Crystal & System & Functional & Length of the new B-Ge bond in the product [Å] \\
\hline
otherwise Cl-covered Ge(001)-2×1 & reaction B2H6(g) → BH3* + BH3(g) (dissociative adsorption) at the two atoms of one dimer (bare Ge and bare Ge), 2.56 nm² cell & r2SCAN+rVV10 & 2.13 \\